According to DFT-PBE, TaVO4 (space group P21/c) has a total magnetic moment per atom of 0.3 μB per atom. According to revPBE+SOC, MoS4Ta (space group P-6m2, no. 187) (biaxially strained by +1% in the (0001) plane) has an electronic density of states near the Fermi level (within about 0.2 eV) of 0.377 states/eV per atom. At the AM05 level, C1b MnNiSb (remark: without LO-TO splitting) shows a highest optical phonon frequency at Γ of 243 cm⁻¹. At the PBE+SOC level, Cl2KRb (space group P4/mmm, no. 123) (ε = -2.4% along [001], all other strain components zero) shows a strain energy of 2.514 meV atom⁻¹ and a uniaxial normal stress (compression negative) of -1.155 GPa.